1. amorphous HfO2 with 6.7 OH per nm², diethylzinc adsorbed, 1.19 nm² cell: ωB97M-V//r2SCAN+rVV10 (remark: not checked against measurements; one patch of a glass that a learned potential made) molecular adsorption energy (negative if bound) -1.09 eV